Calculated properties

1. wurtzite AlN (P63mc), B on Al's site next to B on Al's site, charge +1, spin 1/2, about C1 symmetry: HSE06 integrated spin density summed over all Al sites 0.01 electrons, integrated spin density summed over all B sites -0.01 electrons, integrated spin density summed over all N sites 0.99 electrons
2. Ta2C (P-3m1), K on Ta's site: PBEsol on r2SCAN geometries (remark: not checked against measurements) solution energy of K relative to bulk K and bulk Ta 7.62 eV
3. gaseous TiCl(NH2)3, name: triamidochlorotitanium: G0W0@ωB97X-D3(BJ)//ωB97X-D3(BJ) (remark: not checked against measurements) ionization energy of occupied level 1, counted from the highest, degenerate levels grouped 9.9 eV, ionization energy of occupied level 2, counted from the highest, degenerate levels grouped 11.3 eV, ionization energy of occupied level 3, counted from the highest, degenerate levels grouped 12.0 eV, ionization energy of occupied level 4, counted from the highest, degenerate levels grouped 13.1 eV, ionization energy of occupied level 5, counted from the highest, degenerate levels grouped 13.5 eV, ionization energy of occupied level 6, counted from the highest, degenerate levels grouped 16.4 eV
4. gas-phase oxidative addition Rh(EtCp) + CH4 → RhH(EtCp)(CH3): transition-state theory with Eckart tunneling on r2SCAN-D4//ωB97X-D3(BJ) (remark: the same calculation in ωB97M-V missed its lab check on rates; needs a change of spin, so may be far slower; may be far slower at low pressure; a path in another spin may be far faster) base-10 logarithm of the bimolecular rate constant in cm³ molecule⁻¹ s⁻¹ for the singlet path at 100 °C in the high-pressure limit -10.7, base-10 logarithm of the bimolecular rate constant in cm³ molecule⁻¹ s⁻¹ for the singlet path at 200 °C in the high-pressure limit -11.3, base-10 logarithm of the bimolecular rate constant in cm³ molecule⁻¹ s⁻¹ for the singlet path at 300 °C in the high-pressure limit -11.6, base-10 logarithm of the bimolecular rate constant in cm³ molecule⁻¹ s⁻¹ for the singlet path at 400 °C in the high-pressure limit -11.9
5. reaction Al(CH3CH(CH2)CH3)2(CH2CHCH2)* → Al(CH3CH(CH2)CH3)(CH2CHCH2)* + CH3CH(CH2)CH3* on Al-terminated Ni2Al3(10-11): RPBE//rev-vdW-DF2 (remark: this method puts whole depositions too far uphill) reaction energy E_rxn, non-interacting separate adsorbates -0.70 eV
6. wurtzite CdS (P63mc) with In on 1.39% of the Cd sites (2.8×10²⁰ cm⁻³), periodic array of neutral dopants, at the undoped r2SCAN+rVV10 lattice, no spin-orbit coupling: LAK on r2SCAN geometries (remark: not checked against measurements) shift of the lowest VBM sublevel (doped − undoped) -0.246 eV, SW of the lowest VBM sublevel 8 %, doping-induced shift of the second-lowest sublevel of the split valence band edge -0.001 eV, spectral weight of the second-lowest sublevel of the split valence band edge 90 %
7. Ag (#225), iridium on a silver site at a coherent twin boundary (CTB) on (111): RPBE on rescaled r2SCAN geometries (VASP) (remark: not checked against measurements) segregation energy at the site closest to the fault plane (negative = bound) 0.024 eV, E_seg at the most stable site near the fault, negative for binding 0.017 eV
8. dissociation step *AlH2(CH3) → *AlH2 + *CH3 on the (110) facet of RuAl terminated by both Al and Ru: harmonic transition-state theory on r2SCAN+rVV10//rev-vdW-DF2 (remark: the same calculation in rev-vdW-DF2 missed its lab check on barriers; the barrier may be far too high, as the path may not begin at the reactant's lowest pose; no saddle, as the path falls straight to the products; the slab's lower magnetic state isn't used) log10(k_rev/s⁻¹) at 300 °C, per site at unit coverages 8.5, log10 of the reactive sticking probability at 300 °C 0.0